Computed values

[DFT (r2SCAN)] Ga2Ni3Sr (space group No. 191): wavelength of the dip in R(λ) = 440 nm, reflectivity at the dip = 33 %
[DFT (r2SCAN)] Sc2MgZrRh4 (space group R-3m): wavelength of the dip in R(λ) = 460 nm, reflectivity at the dip = 36 %
[DFT (r2SCAN)] CuPd4Sc2Sn (space group No. 166): wavelength of the dip in R(λ) = 530 nm, reflectivity at the dip = 35 %
[DFT (r2SCAN)] La2ZrPt4Ge3 (space group P-4m2): wavelength of the dip in R(λ) = 560 nm, reflectivity at the dip = 41 %
[DFT (r2SCAN)] La3IrGa3Ge2 (space group P-62m): wavelength of the dip in R(λ) = 630 nm, reflectivity at the dip = 50 %
[DFT (r2SCAN)] LaCu2Si (space group P63/mmc): wavelength of the dip in R(λ) = 410 nm, reflectivity at the dip = 34 %
[DFT (r2SCAN)] Co2Ti (space group No. 194): wavelength of the dip in R(λ) = 490 nm, reflectivity at the dip = 56 %
[DFT (r2SCAN)] Ir4NbZn3 (space group No. 123): wavelength of the dip in R(λ) = 670 nm, reflectivity at the dip = 48 %
[DFT (r2SCAN)] PtZr2 (space group No. 140): wavelength of the dip in R(λ) = 430 nm, reflectivity at the dip = 50 %
[DFT (r2SCAN)] Zn6Ga2Al (space group C2/m): wavelength of the dip in R(λ) = 710 nm, reflectivity at the dip = 76 %
[DFT (r2SCAN)] Hf2PdPt5 (space group No. 55): wavelength of the dip in R(λ) = 520 nm, reflectivity at the dip = 55 %
[DFT (r2SCAN)] Ag6Al2Y (space group No. 123): wavelength of the dip in R(λ) = 400 nm, reflectivity at the dip = 41 %